Calculated properties

Formula & Space group & Method & Remark & Formation energy [eV/atom] \\
\hline
tetragonal Zr$_{2}$Pb & I4/mcm & revTPSS & doubtful: it includes the strain energy of another functional's geometry & -0.21 \\
Mg5Ru4In & P4/mmm & DFT (PBEsol) & - & 0.21 \\